Calculated properties

r2SCAN run on Y4ZrAs5 in I4/m finished: bulk modulus = 90 GPa
r2SCAN run on Ba4HfN4 in P-1 finished: bulk modulus = 58 GPa
r2SCAN+rVV10 run on C10H8N2O4Zn in P-1 finished: bulk modulus = 16 GPa
r2SCAN run on Y6SiSe2S3 in C2/m finished: bulk modulus = 85 GPa
r2SCAN run on Pd7Cu3 in C2/m finished: bulk modulus = 179 GPa
r2SCAN run on BaAg2Si2 in I4/mmm finished: bulk modulus = 70 GPa
r2SCAN run on TiPdCuIn in F-43m finished: bulk modulus = 147 GPa
r2SCAN run on BaAg2F8 in I-4 finished: bulk modulus = 28 GPa
r2SCAN run on V2Mo5 in C2/m finished: bulk modulus = 253 GPa
r2SCAN run on Ta4ZnGaC2 in P-6m2 finished: bulk modulus = 201 GPa
r2SCAN run on Nb3C2 in R-3c finished: bulk modulus = 267 GPa
r2SCAN run on Sr4Ta3O10 in I4/mmm finished: bulk modulus = 172 GPa
r2SCAN run on Ca2Ni4IrGe3 in P-4m2 finished: bulk modulus = 121 GPa
r2SCAN run on antiperovskite Dy3AlC finished: bulk modulus = 84 GPa
r2SCAN run on TaNbO5 in Pnma finished: bulk modulus = 109 GPa
r2SCAN run on Ba8IrAgAu2 in P2/m finished: bulk modulus = 18 GPa
r2SCAN run on Mg3Ag4Zn2 in C2/m finished: bulk modulus = 79 GPa
r2SCAN+rVV10 run on SrAgScTe3 in P21/m finished: bulk modulus = 41 GPa
r2SCAN run on La2MoC2 in P42/mnm finished: bulk modulus = 114 GPa
r2SCAN run on Ga27As26N in F-43m finished: bulk modulus = 74 GPa
r2SCAN run on Mg2Rh5AlB2 in P4/mbm finished: bulk modulus = 197 GPa
r2SCAN run on BiAlO3 in Pcca finished: bulk modulus = 99 GPa
r2SCAN run on Hf3PdPt2In2Al in Amm2 finished: bulk modulus = 153 GPa
r2SCAN run on Ti3VC2Sb2 in P3m1 finished: bulk modulus = 153 GPa
r2SCAN+rVV10 run on orthorhombic tellurium(VI) fluoride finished: bulk modulus = 14 GPa
r2SCAN run on BaSr4Au2O8 in I4/mmm finished: bulk modulus = 100 GPa
r2SCAN run on Y4IrAu3 in P4/mmm finished: bulk modulus = 103 GPa
r2SCAN run on LaRuAsO in P4/nmm finished: bulk modulus = 104 GPa
r2SCAN run on strontium copper titanate in Im-3 finished: bulk modulus = 225 GPa
r2SCAN run on NbPd2Al3 in P4/mmm finished: bulk modulus = 166 GPa
r2SCAN run on MnFe2AlC in C2/m finished: bulk modulus = 147 GPa
r2SCAN run on ordered ScPtGa1.5Al0.5 in Cm finished: bulk modulus = 128 GPa